Computed values

Q: What does DFT (r2SCAN) give for a free-standing 1.18 nm thick (100) film of Mo3Al in Pm-3n (9 atomic layers, both faces Al/Mo-terminated)?
A: The relaxed d_1,2 (top layer = 1) is 1.030 angstrom, the relaxed d_2,3 (top layer = 1) is 1.363 angstrom and the relaxed d_3,4 (top layer = 1) is 1.183 angstrom.

Q: What does DFT (r2SCAN) give for a suspended (10-10)-oriented film, 0.79 nm in thickness, of niobium disilicide in #180 (11 atomic layers, both faces Si-terminated and cut 0.66 Å above the next Si layer)?
A: The relaxed d_1,2 (top layer = 1) is 0.432 angstrom, the relaxed d_2,3 (top layer = 1) is 0.679 angstrom and the relaxed d_3,4 (top layer = 1) is 0.729 angstrom.

Q: What does DFT (r2SCAN) give for a suspended (10-10)-oriented film, 1.9 nm in thickness, of Al3Pd2 in #164 (16 atomic layers, both faces Al-terminated)?
A: The relaxed d_1,2 (top layer = 1) is 1.173 angstrom, the relaxed d_2,3 (top layer = 1) is 1.214 angstrom and the relaxed d_3,4 (top layer = 1) is 1.164 angstrom.